Calculated properties

Substitutional magnesium on the germanium site (Mg_Ge) in Ge2Hf3 (P4/mbm, #127) (1 of 12 replaced) was studied in vdW-DF-cx, where its mean density of states in a window of roughly ±0.4 eV centred on E_F equals 0.706 states/eV per atom.